Calculated properties

r2SCAN+rVV10 run on triclinic C₂₂H₂₄N₄NiO₈ (space group P1̄, no. 2) finished: H–O nearest-neighbor distance = 0.97 angstrom, H–C nearest-neighbor distance = 1.08 angstrom, C–O nearest-neighbor distance = 1.25 angstrom, N–C nearest-neighbor distance = 1.31 angstrom, N–Ni nearest-neighbor distance = 2.06 angstrom